DFT results

Crystal & Symmetry & System & Theory & Remark & Result & experiment \\
\hline
the gas-phase reaction Ta(N(CH3)2)5 → TaH(N(CH3)2)4 + CH3NCH2 & - & - & PBE0-D3(BJ) & not checked against measurements & molar reaction enthalpy at 298 K 163.3 kJ mol⁻¹; entropy change on reaction at a temperature of 298 K and a pressure of 1 bar 196 J/(mol K) & - \\
bare NiSi(010), in the setting Pnma, whose b is the shortest axis & - & surface Ni atom (bonded to 4 Si, and to Cl of the adsorbate; 0.2 Å above the adsorbate-free surface's top heavy atom; one of 2 alike) beside intact adsorbed SOCl2, coverage 0.89 per nm² & PBEsol ΔSCF on r²SCAN+rVV10 geometries & its lab check passed, but had no case like this; the thin slab distorts; the surface is metastable, as it has a lower form; at best metastable, as a reacted form is lower & Ni 2p3/2 BE shift from the substrate signal -0.78 eV & - \\
cobalt disilicide & Fm-3m & fluorite-type structure, in tension along [221], other stresses relaxed & DFT-r2SCAN & not checked against measurements; the functionals may not fail in the same way & engineering strain corresponding to the ideal tensile strength 8.8 % & - \\
corundum-type gallia & - & Sn substitutional on Ga (Sn(Ga)) & r²SCAN with HSE06 band edges + a hydrogenic model with r²SCAN's band mass & the host's gap may be too narrow; this method missed its lab check & charge-state transition level (+1/0) referenced to the VBM 4.62 eV; donor ionization energy (+1/0) 0.02 eV & Ga2O3 (β, C2/m): defect level below the conduction band = 10 meV, or 0.01 eV (for Sn, donor, activation energy) \\